Simulation summary

r2SCAN run on BaSnB12 (Fm-3m) finished: elastic constant (C11) = 398 GPa, elastic constant (C12) = 30.6 GPa, elastic constant (C44) = 76.3 GPa